Computed values

DFT-r2SCAN run on RuW3Ni2Ag2Al8 (Fmmm) finished: formation energy = -0.16 eV per atom